Computed values

1. Ti3V2Si3 in #193: PBEsol, quasi-harmonic to first order direction-averaged linear CTE at 300 K from PBEsol 7.2 ppm/K, average linear thermal expansion coefficient from 300 to 1000 K calculated with PBEsol 8.1 ppm/K, Grüneisen γ (PBEsol, 300 K) 1.41, isochoric thermal pressure coefficient at 300 K calculated with the PBEsol functional 3.63 MPa/K, a-axis thermal expansion coefficient at 300 K (PBEsol) 5.6 ppm/K, b-axis coefficient of thermal expansion αb at 300 K calculated with PBEsol 5.6 ppm/K